DFT results

SiOI₂ in C2 | r²SCAN+rVV10 | E_f: -1.33 eV per atom
Hg3NbF6 in P-31m | rev-vdW-DF2 | E_f: -2.20 eV per atom
Sc3Mg5Cu5Sn8 in R3m | r2SCAN | magnetic moment per atom: 0.00 Bohr magnetons per atom
PdRhO₂ in P6₃/mmc | phonons alone in r²SCAN, at 300 K | electronic mean free path ℓ at T = 300 K calculated with r²SCAN: 18.5 nm
Ca₃Y₅As₄ in R-3m, no spin | r2SCAN | average volume per atom: 31.3 Å³ per atom
LuTl in Pm-3m | r2SCAN | E_f: -0.31 eV per atom
Ba3Au2F4 in I4/mmm | HSE06 | calculated minimum vertical gap between the valence and conduction bands: 2.23 eV
Ba(N3)Cl in P21/m, gap: HSE06, wavelength: 589, thickness: 500 | r²SCAN with independent particles and HSE06's gap, at long wavelengths | long-wavelength refractive index (IPA): 1.85 | IPA birefringence Δn(0) in the static limit: 0.537
Rb₂Hg₃PbBi₄ in P4mm | r2SCAN | E_f: -0.18 eV per atom
PaBO4 in I41/amd | r2SCAN | static k value: 30.3
NaCuO in Cmme | r2SCAN | highest hole effective mass in any crystal direction: 5.874 m₀ | splitting between the top two valence bands at the VBM: 0.59 eV
Cu₂MgGeSe₄ in I-4 | r²SCAN+rVV10 | average volume per atom: 22.3 Å³ per atom
Sr3BiN in Pm-3m | DD-r²SCANH with spin-orbit coupling | smallest vertical gap relative to the band gap E_g, both from DD-r2SCANH: 0.00 eV
AgTeSe in P-3m1 | r²SCAN+rVV10, from the optical spectrum | plasma frequency ω_p of the free electrons: 5.10 eV
Tl₃InCl₄ in Im-3m | r2SCAN | ε_inf: 5.50
Nb₆Ge₂B in P-62m | a learned potential, which relaxed it where DFT didn't | volume after relaxation with a machine-learning potential only: 15.83 Å³ per atom | formation energy (MLIP relaxation, no DFT): -0.472 eV per atom | energy above the convex hull after relaxation with a machine-learned potential alone: 82 meV per atom